Calculated properties

DFT (LDA) run on aluminum orthotantalate (space group P-4m2, tetragonal) finished: theoretical direct gap Eg,dir = 3.061 eV
revPBE run on RuHfSr2O6 (space group I4/m, tetragonal) finished: density of states within about 0.2 eV of the Fermi energy = 0.281 states/eV per atom, spin polarization near EF = -99.02 %, maximum atom-resolved spin moment = 1.345 μB
revPBE run on Pd2CaGe2 (space group I4/mmm, tetragonal) finished: density of states within about 0.2 eV of the Fermi energy = 0.511 states/eV per atom
DFT-PBE run on NbMnB (space group P-62m) finished: atomic volume = 11.1 Å3/atom
DFT-PBEsol run on Al2YLaO6 (space group R32, rhombohedral) finished: effective mass of electrons = 1.24 m0
DFT-PBE run on CrTiSb (space group P-62m, hexagonal) finished: magnetization M = 0.65 μ_B/atom
DFT-PBE run on GaIn2P2As (space group P3m1, trigonal) finished: E_f = -0.28 eV/atom
HSE06@PBE run on SnSi4C5 (space group P3m1, trigonal), pressure: 6 GPa finished: theoretical direct gap Eg,dir = 3.183 eV